Computed values

Compound	Space group	Theory	Remark	Result
Cu3In2FeS6	C2	DFT-PBEsol	not the ground state	mean distance from In to its 4 nearest neighbours 2.477 Å; mean distance from Fe to its 4 nearest neighbours 2.252 Å
ordered InP₀.₅Sb₀.₅	No. 8	DFT-HSE06	-	mean distance from In to its 4 nearest neighbours 2.697 Å